Computed values

[r2SCAN (VASP)] Si (Fd-3m), Zr on Si's site at the coherent twin boundary on (111), charge 0 (remark: not checked against measurements; a lower structure may be missing): segregation energy (on the site nearest the fault plane, negative if bound) = 0.049 eV, segregation energy (on the lowest site near the fault, negative if bound) = -0.528 eV, change in the fault energy per 1% of sites (estimated for a dilute random solution) = -10.5 mJ/m²
[PBEsol on rescaled r2SCAN geometries (VASP)] cubic Al (Fm-3m, #225), Al-site Mg at the (111) ISF (remark: not checked against measurements): segregation energy (on the site nearest the fault plane, negative if bound) = -0.022 eV
[HSE06 on r2SCAN geometries] SiC (F-43m), interstitial Na at the coherent twin boundary on (111), a rotation twin, charge +1 (remark: not checked against measurements): segregation energy (on the lowest site in the fault, negative if bound, from the side of the polar fault on which the guest's energy is lower) = -1.265 eV
[PBEsol on r2SCAN geometries] hexagonal ZnO (P6_3mc, #186), H interstitial at the (11-20) prismatic stacking fault, R = 1/2[1-101], q = +1 (remark: not checked against measurements): segregation energy (on the lowest site in the fault, negative if bound) = -0.638 eV
[HSE06 on r2SCAN geometries (VASP)] cubic GaAs (F-43m, #216), S solute atom at an As lattice site, coherent TB on (111),, ortho-twin, in the +1 charge state (remark: not checked against measurements; uncertain by about 0.005 eV from the potential step across the fault): segregation energy (on the site nearest the fault plane, negative if bound, from the side of the polar fault on which the guest's energy is lower) = -0.018 eV
[BEEF-vdW on rescaled rev-vdW-DF2 geometries] Si in place of one Rh atom 0.5 Å below the Si-terminated MnP-type RhSi(011) surface, axes b < a < c, Si relaxes off the site (remark: the same calculation in rev-vdW-DF2 missed its lab check on pure metals; reference state: a whole plane shifted sideways, so it may depend on the slab's size): segregation energy (from the like site 3.3 Å deep, negative if this site is favored) = -0.49 eV
[r²SCAN] Zr (P63/mmc), Zr vacancy at the I2 stacking fault on (0001) (remark: not checked against measurements): segregation energy (on the site nearest the fault plane, negative if bound) = 0.051 eV, segregation energy (on the lowest site near the fault, negative if bound) = -0.075 eV
[RPBE on r2SCAN geometries] cubic Ru (Fm-3m, #225), Ru-site Co at the (111) ISF (remark: not checked against measurements; this method finds another magnetic state): segregation energy (on the site nearest the fault plane, negative if bound) = 0.077 eV, segregation energy (on the lowest site near the fault, negative if bound) = -0.015 eV
[PBEsol on r2SCAN geometries] hexagonal GaN (P6_3mc, #186), (0001) intrinsic stacking fault of type I1 with an Na interstitial, charge state +1 (remark: not checked against measurements): segregation energy (on the lowest site in the fault, negative if bound, from the side of the polar fault on which the guest's energy is lower) = 0.890 eV, segregation energy (on the lowest site near the fault, negative if bound, from the side of the polar fault on which the guest's energy is lower) = 0.008 eV
[RPBE on r2SCAN geometries] Rh (Fm-3m), interstitial C at the intrinsic stacking fault on (111) (remark: not checked against measurements): segregation energy (on the lowest site in the fault, negative if bound) = 0.179 eV, segregation energy (on the lowest site near the fault, negative if bound) = 0.011 eV
[BEEF-vdW on rescaled rev-vdW-DF2 geometries] Ag_Co defect 0.1 Å beneath the Co/Si-terminated (100) surface of CoSi (remark: the same calculation in rev-vdW-DF2 missed its lab check on pure metals): segregation energy (from the like site 4.3 Å deep, negative if this site is favored) = -2.34 eV
[BEEF-vdW on rescaled rev-vdW-DF2 geometries] Sb_Nb defect 0.7 Å beneath the Si-terminated (10-12) surface of NbSi2, off-site relaxation of Sb (remark: the same calculation in rev-vdW-DF2 missed its lab check on pure metals; reference state: metastable, as a structure with a displaced host atom lies lower): segregation energy (from the like site 4.1 Å deep, negative if this site is favored) = -3.76 eV
[HSE06 on r2SCAN geometries] hexagonal AlN (P6_3mc, #186), interstitial sodium atom at an I₂-type stacking fault on (0001), charge state +1 (remark: not checked against measurements): segregation energy (on the lowest site in the fault, negative if bound, from the side of the polar fault on which the guest's energy is lower) = 1.324 eV, segregation energy (on the lowest site near the fault, negative if bound, from the side of the polar fault on which the guest's energy is lower) = 0.004 eV
[PBEsol on r2SCAN geometries] cubic Cu (Fm-3m, #225), Re replacing Cu at the peak of the γ-surface path for a 1/6[11-2] displacement on (111) (remark: not checked against measurements): segregation energy (on the site nearest the fault plane, negative if bound) = 0.029 eV, segregation energy (on the lowest site near the fault, negative if bound) = -0.010 eV
[r2SCAN+rVV10 on rescaled rev-vdW-DF2 geometries] Si in place of one Ni atom in the top plane of the Ni-terminated δ-Ni2Si(100) surface, axes b < a < c (remark: the same calculation in rev-vdW-DF2 missed its lab check on pure metals): segregation energy (from the like site 4.4 Å deep, negative if this site is favored) = -1.68 eV
[rev-vdW-DF2] one O-for-Si substitution 4.5 Å deep in CoSi2(111) with Si termination, off-site relaxation of O (remark: this method missed its lab check on pure metals; the thin clean slab is slightly more stable with its upper planes slid; in this small cell a structure with slid planes lies lower; reference state: in this small cell a structure with slid planes lies lower): segregation energy (from the like site 6.1 Å deep, negative if this site is favored) = -0.02 eV
[r²SCAN] W (Im-3m), Ag on W's site at the top of the slip by 1/2[1-11] on (110) (remark: not checked against measurements; the reference site may not be converged): segregation energy (on the site nearest the fault plane, negative if bound) = -1.099 eV, change in the fault energy per 1% of sites (estimated for a dilute random solution) = -56.1 mJ/m²
[RPBE on r2SCAN geometries] cubic Pt (Fm-3m, #225), Cu replacing Pt at the peak of the γ-surface path for a 1/6[11-2] displacement on (111) (remark: not checked against measurements): segregation energy (on the site nearest the fault plane, negative if bound) = 0.039 eV, segregation energy (on the lowest site near the fault, negative if bound) = -0.015 eV
[RPBE on r2SCAN geometries] cubic Ag (Fm-3m, #225), Ag-site Ni at the (111) ISF (remark: not checked against measurements): segregation energy (on the site nearest the fault plane, negative if bound) = 0.021 eV, segregation energy (on the lowest site near the fault, negative if bound) = 0.001 eV
[PBEsol on r2SCAN geometries] cubic AlNi (Pm-3m, #221), Cr_Al at the (112) APB, R = 1/2[11-1] (remark: not checked against measurements): segregation energy (on the site nearest the fault plane, negative if bound) = -0.276 eV
[PBEsol on r2SCAN geometries] cubic Mo (Im-3m, #229), Pd replacing Mo at the peak of the γ-surface path for a 1/2[11-1] displacement on (112) (remark: not checked against measurements): segregation energy (on the site nearest the fault plane, negative if bound) = -0.990 eV
[RPBE on rescaled rev-vdW-DF2 geometries] single Pt-for-Al substitution in the surface plane of CoAl(110) with mixed Al/Co termination (remark: the same calculation in rev-vdW-DF2 missed its lab check on pure metals; reference state: run without spin, though it may be magnetic): segregation energy (from the like site 4.1 Å deep, negative if this site is favored) = -0.78 eV
[PBEsol on r2SCAN geometries] Nb (Im-3m), Cu on Nb's site at the coherent twin boundary on (112), after sliding sideways from the ideal structure (remark: not checked against measurements; the reference site may not be converged): segregation energy (on the site nearest the fault plane, negative if bound) = -0.089 eV
[PBEsol on r2SCAN geometries] cubic GaSb (F-43m, #216), Mg solute atom at an Ga lattice site, coherent TB on (111),, ortho-twin, in the -1 charge state (remark: not checked against measurements): segregation energy (on the site nearest the fault plane, negative if bound, from the side of the polar fault on which the guest's energy is lower) = -0.010 eV
[PBEsol on r2SCAN geometries] cubic InAs (F-43m, #216), Y_In at the (110) APB, laterally displaced from the ideal structure, net charge 0 e (e > 0) (remark: not checked against measurements; the reference site may not be converged): segregation energy (on the site nearest the fault plane, negative if bound) = 0.739 eV, segregation energy (on the lowest site near the fault, negative if bound) = -0.078 eV
[r²SCAN] cubic ScAl3 (Pm-3m, #221), Cr solute atom at an Al lattice site, coherent TB on (111), (remark: not checked against measurements): segregation energy (on the site nearest the fault plane, negative if bound) = -0.070 eV, change in the fault energy per 1% of sites (estimated for a dilute random solution) = -1.6 mJ/m²
[r2SCAN+rVV10 on rescaled rev-vdW-DF2 geometries] Sb_Zr defect 1.1 Å beneath the Si-terminated (021) surface of ZrSi2, axes c < a < b, Sb relaxes off the site (remark: the same calculation in rev-vdW-DF2 missed its lab check on pure metals; reference state: metastable, as a structure with a displaced host atom lies lower): segregation energy (from the like site 4.6 Å deep, negative if this site is favored) = -2.16 eV
[PBEsol on r2SCAN geometries] cubic Ta (Im-3m, #229), Pd solute atom at an Ta lattice site, coherent TB on (112),, after shear displacement parallel to the boundary plane, starting from the ideal structure (remark: not checked against measurements): segregation energy (on the site nearest the fault plane, negative if bound) = 0.010 eV
[HSE06 on r2SCAN geometries] cubic AlAs (F-43m, #216), Al-site B at the (111) ISF, charge state 0 (remark: not checked against measurements): segregation energy (on the site nearest the fault plane, negative if bound) = 0.026 eV, segregation energy (on the lowest site near the fault, negative if bound) = -0.011 eV
[RPBE on rescaled rev-vdW-DF2 geometries] θ-CuAl2(001) slab with one Ta atom substituted at the Cu site 1.0 Å below its Al-terminated surface (remark: the same calculation in rev-vdW-DF2 missed its lab check on pure metals; reference state: a whole plane shifted sideways, so it may depend on the slab's size): segregation energy (from the like site 3.5 Å deep, negative if this site is favored) = -0.67 eV
[PBEsol on r2SCAN geometries] cubic Ir (Fm-3m, #225), Ir-site Y at the (111) ISF (remark: not checked against measurements): segregation energy (on the site nearest the fault plane, negative if bound) = -0.409 eV
[HSE06 on r2SCAN geometries (VASP)] cubic C (Fd-3m, #227), C-site Ge at the (111) ISF, charge state 0 (remark: not checked against measurements): segregation energy (on the site nearest the fault plane, negative if bound) = -0.490 eV